DFT results

Task: estimate the r2SCAN result for Al4Co2Mn (No. 166).
Answer: largest local moment 3.17 μB, magnetization 0.00 T, abs((N_↑ − N_↓)/(N_↑ + N_↓)) at E_F 0.00 % and ferromagnetic stabilization energy relative to the lowest competing magnetic order -15 meV per magnetic atom

Task: estimate the r2SCAN result for ZnFe2 (No. 63).
Answer: largest local moment 2.77 μB, magnetization 1.64 T, abs((N_↑ − N_↓)/(N_↑ + N_↓)) at E_F 46 % and ferromagnetic stabilization energy relative to the lowest competing magnetic order 39 meV per magnetic atom

Task: estimate the r2SCAN result for V3CuO8 (No. 2).
Answer: largest local moment 0.69 μB, magnetization 0.00 T and ferromagnetic stabilization energy relative to the lowest competing magnetic order -34 meV per magnetic atom

Task: estimate the r2SCAN result for Ga4NiCu9Li2S16 (No. 111).
Answer: largest local moment 0.77 μB, magnetization 0.00 T, abs((N_↑ − N_↓)/(N_↑ + N_↓)) at E_F 0.00 % and ferromagnetic stabilization energy relative to the lowest competing magnetic order -6 meV per magnetic atom